First-principles data

DFT-r2SCAN run on Si [Fd-3m, no. 227], interstitial Cu at the perfect screw dislocation, Burgers vector 1/2⟨110⟩, line along ⟨110⟩, core structure: glide set, reconstructed with a double period, one defect per 15.4 Å of line (remark: this method missed its lab check; the clean core has a lower form, which was corrected for) finished: binding energy to the dislocation (positive if they attract, Fermi level 0.21 eV above the valence band) = 0.54 eV, binding energy to the dislocation (positive if they attract, Fermi level 0.57 eV above the valence band) = 0.69 eV